{"formula": "aqueous [Pb(C4H5O6)(H2O)4]⁺", "case": "roughly square pyramidal, singlet, ligand bound by 1 carboxyl O, protonated at alcohol O ×2 and carboxyl O; ligand, in any protonation state: L-tartrate", "xc": "ωB97M-V/SMD//B3LYP-D4 with no outer waters", "Wiberg bond order from Pb to the ligand's carboxyl O": 0.28, "lowest Wiberg bond order from Pb to water": 0.18, "highest Wiberg bond order from Pb to water": 0.24}